At the r2SCAN+rVV10, harmonic level, Tb3Sb2Te in C2/c shows a 1D u_rms(Te) at 298 K (r2SCAN+rVV10) of 0.0876 Å.